Computed values

[r2SCAN meta-GGA] InZn3Si (I4mm, #107): volume = 17.6 Å3/atom
[r2SCAN+rVV10] Zr2AlSb2 (P1): volume = 21.6 Å3/atom
[r2SCAN meta-GGA] CdAuCuO (P4/nmm, #129): volume = 13.9 Å3/atom
[r2SCAN meta-GGA] Zn4SiN4 (P21/m, #11): volume = 11.5 Å3/atom
[r2SCAN+rVV10] RuPSe (P21/c, #14): volume = 16.4 Å3/atom
[r2SCAN meta-GGA] ordered CrAs0.5P0.5 (P21/m, #11), treated as non-magnetic: volume = 13.0 Å3/atom
[r2SCAN+rVV10] Au2ZrAsP (P21/m, #11): volume = 17.8 Å3/atom
[r2SCAN meta-GGA] Ba3YInSb4 (P212121): volume = 39.0 Å3/atom
[r2SCAN+rVV10] Au2SiTe3 (P1, #1), treated as non-magnetic: volume = 28.9 Å3/atom
[r2SCAN meta-GGA] CrAg2Si (P4/nmm, #129): volume = 14.7 Å3/atom
[r2SCAN meta-GGA] Ru2PdO4 (P21/c, #14): volume = 11.3 Å3/atom
[r2SCAN+rVV10] BaHgSnTe4 (Ama2): volume = 38.2 Å3/atom